Computed values

In3AlSb4 (space group R3m); PET-OMAD-S (machine-learned potential); atomic volume 33 Å³ per atom
Ag₄CaSrS₄ (space group C2/m, no. 12); r²SCAN; atomic volume 22 Å³ per atom